{"compound": "bare Ru(0001)", "system": "C atom (in C2H5N; bonded to 2 H and N, and to Ru of the surface) of the adsorbed product of the step NMe2* → MeN=CH2* + H* (earlier: NMe2 is adsorbed alone), coverage 0.99 per nm²", "method": "PBEsol ΔSCF on r²SCAN+rVV10 geometries", "remark": "not checked against measurements; the product may have lower forms", "core-level C 1s binding-energy shift (relative to C bonded to 3 H and N in gaseous HNMe2, after adding the adsorbate-free surface's work function) [eV]": -2.29}
{"compound": "β-silicon nitride", "system": "C dopant on a N site next to a B dopant on a Si site, charge -1, spin 1/2, on the N site with 3 Si at a mean 1.73 Å, about Cs symmetry, nucleus: Si with 4 N at 1.71 to 1.75 Å, 4.1 Å from the atom with the most spin, mean of 2 alike", "method": "PBEsol on HSE06 geometries", "net spin on the atom (in its Voronoi cell) [electrons]": 0.002}
{"compound": "bare Mo(110)", "system": "inhibitor layer of diethyl sulfide (bound by Et2S → C2H5S* + C2H5*), 1.54 nm² cell", "method": "RPBE//r²SCAN+rVV10", "remark": "r2SCAN+rVV10 missed its lab check on layers' densities and losses", "saturation coverage (until sites run out or further molecules gain over 2.1 eV less than the first) [molecules per nm²]": 2.6}
{"compound": "reaction Ni(tmeda)Cl2(g) + Si3H8(g) → NiSi2(s) + tmeda(g) + SiCl2(g) + 4 H2(g)", "system": "tmeda: tetramethylethylenediamine", "method": "ωB97M(2) with measured sublimation enthalpies and rev-vdW-DF2's formation energy of the solid", "remark": "the same calculation in ωB97M-V missed its lab check", "reaction enthalpy at 298 K [eV]": -0.34}